Calculated properties

At the rev-vdW-DF2 level, SiH2Cl adsorbed on Si-terminated Mo3Si(110) precovered with 14.8 F per nm² (1.35 nm² cell) (remark: this method missed its lab check on clean surfaces; the surface itself rearranges; the layer rearranges into a lower form than its reference; the layer has a lower arrangement that the search missed; may include a further rebuilding of the surface) shows a ΔE_form with SiH4, HCl and H2 gases as the energy reference of -0.65 eV and an adsorption energy difference from the bare surface (positive if weaker) of 1.33 eV.
According to r²SCAN, an interstitial H atom near the interface of a HfO2 layer on Ge(001) (0.2 Å into the amorphous HfO2 from interface 1, the upper (001) face of Ge against HfO2, bonded to 1 O at charge +1, bonded to 1 O at charge -1, Fermi level at the VBM of Ge, against H2 molecules) (remark: one site in one model; includes a wider rearrangement of the stack; its depth differs with its charge; not checked against measurements) has a ΔEf, charge state +1 of -0.84 eV.
According to rev-vdW-DF2, adsorbed Ti(CH2) on Si–Ti-terminated C54-TiSi2(131) (lattice constants ordered a < b < c) (remark: this method missed its lab check) has a formation energy relative to Ti(s), CH4(g) and H2(g) of 0.73 eV.
According to HSE06 (relaxed in HSE06), F_O in amorphous In-Ga oxide (In:Ga = 2:1) (site: O, original bonds: In 2.12/2.15/2.24/2.26 Å, Fermi level: CBM, reference states: ½F2 and ½O2) (remark: a learned potential made the glass; not checked against measurements; one site in one model; it settled at another place or with other bonds; includes a lasting rearrangement of the glass) has a ΔEf (charge +1) of -1.64 eV.
At the RPBE//rev-vdW-DF2 level, adsorbed CH3O on Me-amd-precovered (2.5 nm⁻²) Ir(111) (1.61 nm² cell, Me-amd: N,N'-dimethylacetamidinate) (remark: the same calculation in rev-vdW-DF2 missed its lab check on clean surfaces) shows a ΔE_form with CH4, H2O and H2 gases as the energy reference of 2.08 eV.
At the r2SCAN+rVV10 level, interstitial O near the interface of amorphous HfO2 on monolayer MoS2 (0.2 Å into the monolayer MoS2 from interface 2, bonded to 1 Hf + 1 S at charge 0, bonded to 1 H + 2 Hf at charge -2, Fermi level at the VBM of monolayer MoS2, against O2 molecules) (remark: one site in one model; the defect moves or rebonds away from this site; its depth differs with its charge; not checked against measurements) shows a ΔEf, charge state -2 of 2.07 eV.
At the r2SCAN+rVV10 level, V_W near the a-HfO2/1L-WS2 interface (3.1 Å into the monolayer WS2 from interface 2, at a site bonded to 6 S, Fermi level at the VBM of monolayer WS2, against bcc W) (remark: one site in one model; not converged with the cell's size; not checked against measurements) shows a ΔEf, charge state +2 of 6.16 eV and a ΔEf, charge state -4 of 12.09 eV.
According to rev-vdW-DF2, CH3CHOH(ads) on PF3-precovered Ru(0001) with a PF3 areal density of 2.9 × 10^14 cm⁻² (slab area 1.02 × 10⁻¹⁴ cm² per cell) (remark: this method missed its lab check on clean surfaces) has a ΔE_form with CH4, H2O and H2 gases as the energy reference of 1.15 eV and an adsorption energy difference from the bare surface (positive if weaker) of -0.08 eV.
At the HSE06 level, interstitial O in amorphous In-Zn-O with an In/Zn atomic ratio of 2/1 (site whose relaxed geometry at charge 0 is a peroxide anion, neighbors In at 2.11 and 2.23 Å for one O, Zn at 1.97 Å and In at 2.20 Å for its partner, EF at the bottom of the conduction band, ½O2 as reference) (remark: a learned potential made the glass; not checked against measurements, and a related check on crystals missed; a single hole may be bound too weakly; one site in one model; includes a lasting rearrangement of the glass) shows a ΔEf (charge -1) of 0.24 eV.
According to r2SCAN+rVV10//rev-vdW-DF2, SiH3SiH2* on Si-precovered Ni-terminated δ-Ni2Si(100) (cell axes ordered b < a < c, 13.4 Si per nm²) (slab area 1.05 × 10⁻¹⁴ cm² per cell) (remark: the same calculation in rev-vdW-DF2 missed its lab check on clean surfaces; the surface itself rearranges) has an energy of formation from SiH4(g) and H2(g) of -1.29 eV.
At the HSE06 level, interstitial H near the interface of pseudomorphic Al0.5Ga0.5N on GaN(0001) (6.3 Å into the Al0.5Ga0.5N from interface 1, the Ga face, (0001), of GaN against Al0.5Ga0.5N, bonded to 1 Ga + 1 N at charge +1, bonded to 2 Al + 1 Ga at charge -1, Fermi level at the VBM of GaN, against H2 molecules) (remark: one site in one model; the H stays a proton, with its electrons on the stack's own atoms; not checked against measurements) shows a ΔEf, charge state 0 of 2.97 eV.
According to optB88-vdW//rev-vdW-DF2, CH2 adsorbed on Al/Cu-terminated η2-CuAl(001) (axes b < c < a) (remark: the same calculation in rev-vdW-DF2 missed its lab check) has an energy of formation from CH4(g) and H2(g) of 0.55 eV.
At the rev-vdW-DF2 level, CH2OH(ads) on CH2CHCH2-precovered Rh(211) with a CH2CHCH2 areal density of 2.8 × 10^14 cm⁻² (slab area 1.07 × 10⁻¹⁴ cm² per cell) (remark: this method missed its lab check on clean surfaces) shows a ΔE_form with CH4, H2O and H2 gases as the energy reference of 0.95 eV and an adsorption energy difference from the bare surface (positive if weaker) of 0.39 eV.
According to r2SCAN+rVV10//rev-vdW-DF2, Zr(C2H5)Cl3 at Al-terminated ZrAl3(110) (D0₂₃ phase) (remark: the same calculation in rev-vdW-DF2 missed its lab check) has a formation energy taking Zr(s), CH4(g), HCl(g) and H2(g) as the reference states of -5.43 eV.
At the HSE06 level, O interstitial defect in amorphous Ga2O3 (where, in charge state 0, a peroxide bond joins an O with 1.97 and 1.98 Å bonds to Ga and an O with 1.94 and 1.95 Å bonds to Ga, EF at the conduction band bottom, referenced to half the energy of O2) (remark: a learned potential made the glass; not checked against measurements, and a related check on crystals missed; one site in one model; includes a lasting rearrangement of the glass) shows a ΔEf (charge -2) of -2.35 eV.
According to optB88-vdW//rev-vdW-DF2, cyclo[CCCH2CCHCHCHCH] adsorbed on Al/Cu-terminated θ-CuAl2(101) (remark: the same calculation in rev-vdW-DF2 missed its lab check) has an energy of formation from CH4(g) and H2(g) of 10.24 eV.
At the HSE06 (relaxed in HSE06) level, self-trapped holes (a peroxide at charge +2) in amorphous InGaZnO4 of low density (5.53 g/cm³) (on atoms within a few Å of an O site at the valence band maximum (originally O–Ga 1.95 Å, O–Zn 1.97 Å, O–Zn 2.04 Å, O–Zn 2.08 Å), in the n-type limit (EF = CBM), versus the perfect film) (remark: a learned potential made the glass; not checked against measurements, and a related check on crystals missed; one site in one model; includes a lasting rearrangement of the glass; a lower form of another sort isn't counted) shows a ΔEf (charge +1) of 2.17 eV.
At the RPBE//rev-vdW-DF2 level, the cyclo-C(CH3)CH2CH2CH2CH2 adsorption structure on HfN(100) with Hf/N surface termination (remark: the same calculation in rev-vdW-DF2 missed its lab check) shows an energy of formation from CH4(g) and H2(g) of 5.59 eV.
According to r²SCAN, an As vacancy near the interface of Al2O3 on As-terminated In0.5Ga0.5As(001) (1.1 Å into the In0.5Ga0.5As from interface 1, the upper As-terminated (001) face of In0.5Ga0.5As against Al2O3, at a site bonded to 1 Al + 1 Ga + 1 In, Fermi level at the VBM of In0.5Ga0.5As, against grey As) (remark: one site in one model; not converged with the cell's size; not checked against measurements) has a ΔEf, charge state +3 of 1.07 eV, a ΔEf, charge state +2 of 1.34 eV and a ΔEf, charge state +1 of 0.94 eV.
According to HSE06, a Si vacancy near the interface of SiO2 on Si0.75Ge0.25(001) strained to Si (5.0 Å into the Si0.75Ge0.25 from interface 1, at a site bonded to 1 Ge + 3 Si, Fermi level at the VBM of Si0.75Ge0.25, against Si) (remark: one site in one model; not checked against measurements) has a ΔEf, charge state -2 of 4.50 eV.
At the HSE06 level, (O2)_i in a-InZnO (In:Zn = 1:1) (at a site beside a void where it rests at charge 0 as a triplet O2 molecule, with O bonded to In at 2.58 Å, and O bonded to Zn at 2.19 Å, Fermi level at the conduction band minimum, against O2 gas) (remark: a learned potential made the glass; not checked against measurements, and a related check on crystals missed; without dispersion; one site in one model) shows a ΔEf (charge -2) of 1.03 eV.
At the HSE06 level, C on Si's site near the interface of SiO2 on the polar faces of 4H-SiC (2.3 Å into the amorphous SiO2 from interface 2, the C face, (000-1), of 4H-SiC against SiO2, at a site bonded to 4 O, Fermi level at the VBM of 4H-SiC, against graphite and Si) (remark: one site in one model; not checked against measurements) shows a ΔEf, charge state +1 of 7.41 eV.
At the HSE06 level, an O vacancy near the interface of amorphous La2O3 on amorphous HfO2 (1.3 Å into the amorphous HfO2 from interface 1, at a site bonded to 3 Hf + 1 La, Fermi level at the VBM of amorphous La2O3, against O2 molecules) (remark: one site in one model; not converged with the cell's size; not checked against measurements) shows a ΔEf, charge state -2 of 14.76 eV.
At the HSE06 level, interstitial O atom in the vicinity of the a-SiO2/a-InGaZnO4 interface (4.7 Å into the amorphous InGaZnO4 from interface 1, bonded to 1 Ga + 1 In + 1 O at charge +2, bonded to 2 Ga + 2 In at charge -2, Fermi level at the VBM of amorphous InGaZnO4, against O2 molecules) (remark: one site in one model; its depth differs with its charge; not checked against measurements) shows a ΔEf, charge state +2 of -0.96 eV and a ΔEf, charge state +1 of 0.21 eV.
According to r²SCAN, N substituting for O near the a-HfO2/a-InGaZn4O7 interface (0.2 Å into the amorphous InGaZn4O7 from interface 2, at a site bonded to 2 Hf + 1 Zn, Fermi level at the VBM of amorphous InGaZn4O7, against N2 molecules and O2 molecules) (remark: one site in one model; not checked against measurements) has a ΔEf, charge state +2 of 2.48 eV, a ΔEf, charge state +1 of 3.69 eV, a ΔEf, charge state 0 of 5.13 eV and a ΔEf, charge state -1 of 6.93 eV.
At the HISS level, interstitial O near the interface of amorphous Al2O3 on amorphous InGaZn4O7 (5.7 Å into the amorphous InGaZn4O7 from interface 1, bonded to 1 Ga + 2 Zn at charge +1, bonded to 3 Ga at charge -2, Fermi level at the VBM of amorphous InGaZn4O7, against O2 molecules) (remark: one site in one model; the defect moves or rebonds away from this site; not checked against measurements) shows a ΔEf, charge state +1 of -0.75 eV and a ΔEf, charge state 0 of 0.82 eV.
According to optB88-vdW//rev-vdW-DF2, CH2C(CH)O adsorbed on Al/Ru-terminated RuAl(110) (remark: the same calculation in rev-vdW-DF2 missed its lab check) has a ΔE_form with CH4, H2O and H2 gases as the energy reference of 2.57 eV.
At the HISS level, interstitial H atom in the vicinity of the a-HfO2/a-SiO2 interface (0.1 Å inside a-HfO2 from interface 1, coordinated by 1 O (q = +1) or 1 Si (q = -1), EF = EV of a-HfO2, H2 molecule reference) (remark: one site in one model; includes a wider rearrangement of the stack; not converged with the cell's size; not checked against measurements) shows a ΔEf, charge state -1 of 4.93 eV.
At the optB88-vdW//rev-vdW-DF2 level, atomic H on Si-terminated tetragonal MoSi2(112) with 9.7 CO per nm² preadsorbed (slab area 1.24 × 10⁻¹⁴ cm² per cell) (remark: the same calculation in rev-vdW-DF2 missed its lab check on clean surfaces; the surface itself rearranges; the layer rearranges into a lower form than its reference; may include a further rebuilding of the surface) shows a formation energy with H2(g) as the reference state of 1.89 eV and an adsorption energy difference from the bare surface (positive if weaker) of 2.42 eV.
According to DD-PBE0, V_O containing one H in amorphous In_3Si_1Zn_2O_x (site-averaged, EF at the CBM, relative to ½O2 and ½H2) (remark: a learned potential made the glass; not checked against measurements) has a ΔEf (charge +1) of 3.40 eV.
At the HSE06 level, interstitial H near the interface of HfO2/SiO2 on Si(110) (1.8 Å into the amorphous SiO2 from interface 1, the upper (110) face of Si against SiO2, bonded to 1 O at charge +1, bonded to 1 Hf + 1 Si at charge -1, Fermi level at the VBM of Si, against H2 molecules) (remark: one site in one model; its depth differs with its charge; not checked against measurements) shows a ΔEf, charge state -1 of 1.59 eV.
At the HISS level, interstitial H near the interface of amorphous Al2O3 on amorphous Si3N4 (1.1 Å into the amorphous Si3N4 from interface 2, bonded to 1 O at charge +1, bonded to 1 Al + 1 Si at charge -1, Fermi level at the VBM of amorphous Si3N4, against H2 molecules) (remark: one site in one model; its depth differs with its charge; not checked against measurements) shows a ΔEf, charge state +1 of -1.41 eV.